Computed values

- Sc2HfZr3Al6 (P1): N12 (remark: doubtful: it includes the strain energy of another functional's geometry) ΔE relative to the Imm2 ordered structure (33% unlike pairs) -3.316 meV/atom
- CuTa (No. 221): GGA-PBEsol mean atomic volume 14.7 Å3/atom
- stannite Cu2CdGeSe4 (I-42m), -1.5% biaxial strain in the (100) plane: LDA theoretical band gap 0.00 eV; vs experiment: unstrained Cu2CdGeSe4 (α, stannite type, I-42m): band gap 1.2 eV
- Ta2Se5 (No. 15): r2SCAN0 (remark: doubtful) theoretical minimum direct band gap 1.165 eV